Compound  Space group  Case  Method  Remark  Hole capture cross-section σ_p at 300 K via direct multiphonon emission, defect charge q = +3 before capture [cm²]
monoclinic hafnia  P2₁/c, No. 14  point defect Cᵢ, total spin moment of 0 μB in the +4 charge state and 1 μB in the +3 charge state, with a metastable structure in the +4 charge state  HISS + one-dimensional multiphonon theory with HSE06 coupling  one charge is never the lowest (negative U); the host also self-traps holes; the repulsion is overstated; such values missed their lab check badly, and real capture can be far faster  4.1e-22